non-crystalline Ga-Zn oxide of metal composition Ga:Zn = 1:1, O atom (bonded to 1 Ga and 3 Zn; 3.00 Å from the defect) at interstitial H (charge +1; as a hydroxyl; nearest metals Zn at 2.3 Å, Zn at 2.4 Å, Zn at 2.5 Å, Zn at 2.8 Å and Zn at 3.2 Å) by LAK on r2SCAN geometries (remark: such values missed their lab check; a learned potential made the glass) => C_Q(¹⁷O) 3.29 MHz
amorphous In-Ga-Zn oxide (In:Ga:Zn = 4:2:3), O atom (bonded to 2 In and 2 Zn; 3.14 Å from the defect) at an O vacancy holding two H (charge 0; as two H on metals; the missing O was bonded to 3 In; nearest metals In at 1.9 Å, In at 2.2 Å, In at 2.3 Å, Zn at 2.9 Å and Zn at 3.2 Å) by HSE06 on r2SCAN geometries (remark: such values missed their lab check; a learned potential made the glass) => C_Q(¹⁷O) 2.04 MHz
a-InGaZnO (In:Ga:Zn = 1:1:2), O atom (bonded to 1 Ga and 3 Zn; 3.23 Å from the defect) at interstitial H (charge +1; as a hydroxyl; nearest metals Zn at 2.5 Å, Zn at 2.6 Å, In at 2.8 Å, Zn at 2.8 Å and Zn at 2.9 Å) by LAK on r2SCAN geometries (remark: such values missed their lab check; a learned potential made the glass) => C_Q(¹⁷O) 3.35 MHz
melt-quenched amorphous InGaZnO₄ (quench rate 270 K/ps), O atom (bonded to 2 In and 2 Ga; 3.82 Å from the defect) at interstitial H (charge -1; as a hydroxyl; nearest metals In at 2.6 Å, In at 2.7 Å, Ga at 2.8 Å, In at 2.8 Å and In at 3.0 Å) by HSE06 on r2SCAN geometries (remark: such values missed their lab check; a learned potential made the glass; metals trap two of the electrons, and in HSE06 such forms are almost never as stable as charge +1; includes a lasting rearrangement of the glass) => C_Q(¹⁷O) 3.49 MHz
amorphous Ga2O3, O atom (bonded to 3 Ga at 1.87 to 1.89 Å), defect-free, quenched sample 1 by HSE06 on r2SCAN geometries (remark: such values missed their lab check; a learned potential made the glass) => C_Q(¹⁷O) 6.58 MHz
a-InGaZnO (In:Ga:Zn = 4:1:1), O atom (bonded to 4 In at 2.10 to 2.26 Å), defect-free, melt-quenched sample 2 by LAK on r2SCAN geometries (remark: such values missed their lab check; a learned potential made the glass) => C_Q(¹⁷O) 2.87 MHz
a-InGaZnO (In:Ga:Zn = 3:1:1), O atom (neighbours Ga at 1.87 Å (which has 4 O), Ga at 1.91 Å (4 O), In at 2.22 Å (6 O), In at 2.46 Å (6 O); 2.22 Å from the defect) at an O vacancy (charge +2; the missing O was bonded to 1 In and 2 Ga; nearest metals Ga at 2.0 Å, In at 2.1 Å, Ga at 2.3 Å, Zn at 2.7 Å and In at 3.4 Å) by HSE06 on r2SCAN geometries (remark: such values missed their lab check; a learned potential made the glass) => C_Q(¹⁷O) 2.66 MHz, quadrupolar asymmetry parameter η_Q 0.55
a-InGaZnO (In:Ga:Zn = 1:2:1), O atom (bonded to 1 In and 2 Ga; 3.06 Å from the defect) at an O vacancy (charge 0; the missing O was bonded to 1 In and 2 Ga; nearest metals In at 1.6 Å, Ga at 1.7 Å, Ga at 2.9 Å, In at 3.1 Å and Zn at 3.4 Å) by DFT (r2SCAN) (remark: such values missed their lab check; a learned potential made the glass; includes a lasting rearrangement of the glass) => C_Q(¹⁷O) 4.74 MHz, quadrupolar asymmetry parameter η_Q 0.83
a-InGaZnO (In:Ga:Zn = 2:1:1), O atom (bonded to 2 In and 1 Zn at 1.88 to 2.12 Å), defect-free, melt-quenched sample 4 by DFT (r2SCAN) (remark: such values missed their lab check; a learned potential made the glass) => C_Q(¹⁷O) 4.03 MHz, quadrupolar asymmetry parameter η_Q 0.10
a-InGaZnO (In:Ga:Zn = 10:1:1), O atom (bonded to 4 In at 2.05 to 2.41 Å), defect-free, melt-quenched sample 2 by LAK on r2SCAN geometries (remark: such values missed their lab check; a learned potential made the glass) => C_Q(¹⁷O) 1.81 MHz
non-crystalline In-Zn oxide of metal composition In:Zn = 1:1, O atom (neighbours In at 2.09 Å (which has 5 O), In at 2.19 Å (6 O), In at 2.28 Å (6 O), In at 2.34 Å (5 O); 2.37 Å from the defect) at an O vacancy (charge +2; the missing O was bonded to 3 In and 1 Zn; nearest metals Zn at 2.1 Å, In at 2.2 Å, In at 2.5 Å, In at 2.7 Å and Zn at 3.4 Å) by DFT (r2SCAN) (remark: such values missed their lab check; a learned potential made the glass) => C_Q(¹⁷O) -3.31 MHz, quadrupolar asymmetry parameter η_Q 0.53
amorphous In-Ga-Zn oxide (In:Ga:Zn = 1:4:1), O atom (bonded to 1 In and 2 Ga; 3.87 Å from the defect) at interstitial H (charge +1; as a hydroxyl; nearest metals Ga at 2.5 Å, Ga at 2.5 Å, Ga at 2.7 Å, Ga at 2.7 Å and Ga at 2.8 Å) by LAK on r2SCAN geometries (remark: such values missed their lab check; a learned potential made the glass) => C_Q(¹⁷O) 4.71 MHz
a-InGaZnO (In:Ga:Zn = 1:3:2), O atom (of a hydroxyl; neighbours Ga at 1.88 Å (which has 4 O), Zn at 1.97 Å (4 O), Zn at 2.39 Å (5 O); H at 0.981 Å; 0.98 Å from the defect) at interstitial H (charge +1; as a hydroxyl; nearest metals Ga at 2.3 Å, Zn at 2.4 Å, Zn at 2.7 Å, Zn at 2.7 Å and Ga at 3.2 Å) by LAK on r2SCAN geometries (remark: such values missed their lab check; a learned potential made the glass; the sign means little, as η is near 1) => C_Q(¹⁷O) -5.70 MHz, quadrupolar asymmetry parameter η_Q 0.92
a-InGaZnO (In:Ga:Zn = 3:1:2), O atom (bonded to 1 In, 1 Ga and 1 Zn at 1.83 to 2.30 Å), defect-free, melt-quenched sample 6 by DFT (r2SCAN) (remark: such values missed their lab check; a learned potential made the glass) => C_Q(¹⁷O) 2.72 MHz, quadrupolar asymmetry parameter η_Q 0.84
a-InGaZnO (In:Ga:Zn = 3:2:1), O atom (bonded to 1 In, 2 Ga and 1 Zn at 1.89 to 2.56 Å), defect-free, melt-quenched sample 1 by LAK on r2SCAN geometries (remark: such values missed their lab check; a learned potential made the glass) => C_Q(¹⁷O) 4.34 MHz
amorphous In-Zn oxide (In:Zn = 1:3), O atom (bonded to 4 Zn; 3.56 Å from the defect) at interstitial H (charge +1; as a hydroxyl; nearest metals Zn at 2.3 Å, Zn at 2.4 Å, Zn at 2.5 Å, Zn at 2.6 Å and Zn at 2.7 Å) by DFT (r2SCAN) (remark: such values missed their lab check; a learned potential made the glass) => C_Q(¹⁷O) -2.26 MHz, quadrupolar asymmetry parameter η_Q 0.76